Calculated properties

crystal, method, remark, result
one Pt atom on free-standing monolayer 1H-MoSe2 with one Mo vacancy, RPBE on r²SCAN+rVV10 geometries, the same calculation in r2SCAN+rVV10 missed its lab check, "E_sheet + E_free atom − E_sheet+atom at the most stable site 6.74 eV; E_TS − E_free atom for penetration through the sheet -6.58 eV; energy relative to an adatom on the pristine sheet at its deepest site -4.70 eV; transition-state energy for passing through the sheet, relative to an adatom on the pristine sheet -4.55 eV"
Ti on free-standing pristine graphene under +4% biaxial strain (tensile), RPBE on r²SCAN+rVV10 geometries, the same calculation in r2SCAN+rVV10 missed its lab check, E_sheet + E_free atom − E_sheet+atom at the most stable site 1.59 eV; E_TS − E_free atom for penetration through the sheet 3.93 eV
single Pd atom on free-standing graphene with a double vacancy in its 555-777 reconstruction, rev-vdW-DF2 on r²SCAN+rVV10 geometries, the same calculation in r2SCAN+rVV10 missed its lab check, "E_sheet + E_free atom − E_sheet+atom at the most stable site 1.99 eV; E_TS − E_free atom for penetration through the sheet 2.79 eV; energy relative to an adatom on the pristine sheet at its deepest site -0.68 eV; transition-state energy for passing through the sheet, relative to an adatom on the pristine sheet 4.09 eV"
one Ru atom on free-standing graphene with a single C vacancy whose 3 rim atoms are replaced by N, rev-vdW-DF2 on r²SCAN+rVV10 geometries, the same calculation in r2SCAN+rVV10 missed its lab check, "E_sheet + E_free atom − E_sheet+atom at the most stable site 5.27 eV; E_TS − E_free atom for penetration through the sheet -2.30 eV; energy relative to an adatom on the pristine sheet at its deepest site -3.45 eV; transition-state energy for passing through the sheet, relative to an adatom on the pristine sheet -0.48 eV"
Al single atom + 2 V_S2 (adjacent columns) in free-standing 1H-MoS2 monolayer, HSE06+rVV10 on r²SCAN+rVV10 geometries, the same calculation in r2SCAN+rVV10 missed its lab check, "E_sheet + E_free atom − E_sheet+atom at the most stable site 3.62 eV; E_TS − E_free atom for penetration through the sheet -2.60 eV; energy relative to an adatom on the pristine sheet at its deepest site -1.93 eV; transition-state energy for passing through the sheet, relative to an adatom on the pristine sheet -0.91 eV"
single K atom on freestanding pristine monolayer SnS2 in the 1T phase, r²SCAN+rVV10, this method missed its lab check, E_sheet + E_free atom − E_sheet+atom at the most stable site 2.75 eV; relative energy of the deepest site (zero: K atom in its bulk) -1.83 eV
"1T-HfS2 monolayer, free-standing, with one top-side S point vacancy and one Zn atom", r²SCAN+rVV10, this method missed its lab check, "E_sheet + E_free atom − E_sheet+atom at the most stable site 1.14 eV; E_TS − E_free atom for penetration through the sheet 0.65 eV; relative energy of the deepest site (zero: Zn atom in its bulk) 0.54 eV; energy of the penetration transition state referenced to bulk Zn 2.34 eV; energy relative to an adatom on the pristine sheet at its deepest site -0.96 eV; transition-state energy for passing through the sheet, relative to an adatom on the pristine sheet 0.83 eV"
"isolated K atom on defective free-standing ML 1H-MoS2 (one V_S, upper S sublayer)", rev-vdW-DF2 on r²SCAN+rVV10 geometries, the same calculation in r2SCAN+rVV10 missed its lab check, "E_sheet + E_free atom − E_sheet+atom at the most stable site 2.63 eV; E_TS − E_free atom for penetration through the sheet 7.02 eV; energy relative to an adatom on the pristine sheet at its deepest site -1.02 eV; transition-state energy for passing through the sheet, relative to an adatom on the pristine sheet 8.63 eV"
single W atom on free-standing monolayer 1H-MoTe2 with one Te of the top layer substituted by O, HSE06+rVV10 on r²SCAN+rVV10 geometries, the same calculation in r2SCAN+rVV10 missed its lab check, E_sheet + E_free atom − E_sheet+atom at the most stable site 6.45 eV; energy relative to an adatom on the pristine sheet at its deepest site -4.75 eV
one Hf atom on free-standing graphene with a divacancy whose 4 rim atoms are replaced by N and O in turn, r²SCAN+rVV10, this method missed its lab check, "E_sheet + E_free atom − E_sheet+atom at the most stable site 8.04 eV; E_TS − E_free atom for penetration through the sheet -5.16 eV; relative energy of the deepest site (zero: Hf atom in its bulk) -1.36 eV; energy of the penetration transition state referenced to bulk Hf 1.52 eV; energy relative to an adatom on the pristine sheet at its deepest site -6.40 eV; transition-state energy for passing through the sheet, relative to an adatom on the pristine sheet -3.52 eV"
"one Sr atom on an ideal, vacancy-free InSe ML membrane (freestanding)", rev-vdW-DF2 on r²SCAN+rVV10 geometries, the same calculation in r2SCAN+rVV10 missed its lab check; may not be converged; a lower state that displaces an atom of the sheet isn't counted, E_sheet + E_free atom − E_sheet+atom at the most stable site 1.62 eV
"isolated Pt atom on defective free-standing ML 1H-NbS2 (one V_S, upper S sublayer)", r²SCAN+rVV10 on rev-vdW-DF2 geometries, "this method missed its lab check; noisy, as this method makes the sheet falsely magnetic", "E_sheet + E_free atom − E_sheet+atom at the most stable site 5.91 eV; E_TS − E_free atom for penetration through the sheet -3.46 eV; energy relative to an adatom on the pristine sheet at its deepest site -1.97 eV; transition-state energy for passing through the sheet, relative to an adatom on the pristine sheet 0.48 eV"